Formula & System & Theory & Remark & net per-cycle Ir growth at 100 °C [atoms/nm²] & net per-cycle Ir growth at 200 °C [atoms/nm²] & net per-cycle Ir growth at 300 °C [atoms/nm²] \\
\hline
thermal atomic layer deposition of iridium on the Ir(211) surface from Ir(EtCp)(chd) followed by O3 & doses: 10 Pa for 2 s then 100 Pa for 10 s, with 5 s purges, chd: 1,3-cyclohexadiene & a mean-field microkinetic model on r2SCAN+rVV10//rev-vdW-DF2 (worse than guessing on published processes) & this model missed its lab check; every site acts as a step edge in the model; the precursor already loosens a ligand as it lands; the model has no sink for the precursor's carbon, so any that stays limits growth; crowding rests on a rough rule; saturation is unsure, as dense layers rebuild the surface; no growth of Ir, with solid IrO2 favoured; that may be false, as this functional puts deposition too far uphill & 0.00 & 0.00 & 0.00 \\